Sc5Co4Cu in P4/mmm was studied in optB88-vdW, where its electronic density of states near the Fermi level (within about 0.2 eV) equals 0.528 states/eV per atom.
Within DFT-HSE06, Mn2Fe2Co in R3m is found to have an electronic density of states near the Fermi level (within about 0.2 eV) of 0.950 states/eV per atom.
Within DFT-r2SCAN, Nb2TiC3 (010) in C2/m (4.7 Å film) is found to have an electronic density of states near the Fermi level (within about 0.2 eV) of 0.449 states/eV per atom.
A (10-10) film of Sr6RhSb2 (about 8 Å thick (on the ordered crystal's own axes), with Ba for the outermost Sr) was studied in DFT-PBEsol, where its electronic density of states near the Fermi level (within about 0.2 eV) equals 0.623 states/eV per atom.
Within DFT-HSE06, the (100) surface of RuNbO4 in P-421m (7.2 Å film) is found to have an electronic density of states near the Fermi level (within about 0.2 eV) of 0.316 states/eV per atom.
Within DFT-r2SCAN, the (100) surface of FeCo3Pd3 in Imm2 (4.0 Å film) is found to have an electronic density of states near the Fermi level (within about 0.2 eV) of 0.676 states/eV per atom, a spin polarisation of the electronic states near the Fermi level of -60.36 % and a maximum local spin moment of 3.218 Bohr magnetons.
LaRhIn2 (001) in Cmcm (11.9 Å film) was studied in HISS, where its electronic density of states near the Fermi level (within about 0.2 eV) equals 0.509 states/eV per atom.
Within DFT-r2SCAN, EuCuOSe (100) in P4/nmm (5.9 Å film) is found to have an electronic density of states near the Fermi level (within about 0.2 eV) of 0.778 states/eV per atom, a spin polarisation of the electronic states near the Fermi level of 71.43 % and a maximum local spin moment of 6.266 Bohr magnetons.
Within DFT-HSE06, Ta5W (110) in P4/mmm (9.2 Å film) (remark: doubtful) is found to have an electronic density of states near the Fermi level (within about 0.2 eV) of 0.622 states/eV per atom.
Within r2SCAN+SOC, HfAlC2 (110) in P4/mmm (6.8 Å film) is found to have an electronic density of states near the Fermi level (within about 0.2 eV) of 0.597 states/eV per atom.
A (110)-oriented film of Ti2NbSb (about 10 Å thick (on the ordered crystal's own axes)) was studied in DFT-r2SCAN, where its electronic density of states near the Fermi level (within about 0.2 eV) equals 0.866 states/eV per atom.
A nanosheet of WSnS2Te2 in Cm (3 layers) was studied in HSE12s, where its electronic density of states near the Fermi level (within about 0.2 eV) equals 0.298 states/eV per atom.
Within HISS, Pt3Cu2 (110) in P4/m (17.2 Å film) is found to have an electronic density of states near the Fermi level (within about 0.2 eV) of 0.487 states/eV per atom.
Within DFT-r2SCAN, TiAuZn2 (110) in F-43m (4.4 Å film) is found to have an electronic density of states near the Fermi level (within about 0.2 eV) of 0.922 states/eV per atom.
A (010)-oriented film of ScPdAu4 (about 9 Å thick (on the ordered crystal's own axes), with Ag for the outermost Au) was studied in rev-vdW-DF2, where its electronic density of states near the Fermi level (within about 0.2 eV) equals 0.513 states/eV per atom.
The (100) surface of Ag2Zn2Sn in P4/mbm (3.9 Å film) was studied in DFT-r2SCAN (remark: doubtful), where its electronic density of states near the Fermi level (within about 0.2 eV) equals 0.342 states/eV per atom.
ScHfIr2 (100) in I4/mmm (6.6 Å film) was studied in BEEF-vdW, where its electronic density of states near the Fermi level (within about 0.2 eV) equals 0.613 states/eV per atom.
Within DFT-HSE06, the (110) surface of La2AuGe in P4/mmm (5.1 Å film) is found to have an electronic density of states near the Fermi level (within about 0.2 eV) of 0.795 states/eV per atom.
Within SG4, a (101)-oriented film of Ag2Cu3 (about 8 Å thick) is found to have an electronic density of states near the Fermi level (within about 0.2 eV) of 0.348 states/eV per atom.
Within HISS, the (100) surface of HfTaSi in P4/nmm (7.6 Å film) is found to have an electronic density of states near the Fermi level (within about 0.2 eV) of 0.684 states/eV per atom.
Within DFT-PBEsol, NiSnSb2 in P3m1 is found to have an electronic density of states near the Fermi level (within about 0.2 eV) of 0.529 states/eV per atom and an average electron speed at the Fermi level of 5.912 10⁵ m/s.
Within AM05, the (001) surface of LaFeAl4 in Pmma (13.8 Å film) is found to have an electronic density of states near the Fermi level (within about 0.2 eV) of 0.668 states/eV per atom.
Ta4TiC5 in Immm was studied in N12, where its electronic density of states near the Fermi level (within about 0.2 eV) equals 0.305 states/eV per atom.
BaPd2Ga (10-10) in P63/mmc (7.6 Å film) was studied in DFT-r2SCAN (remark: doubtful), where its electronic density of states near the Fermi level (within about 0.2 eV) equals 0.629 states/eV per atom.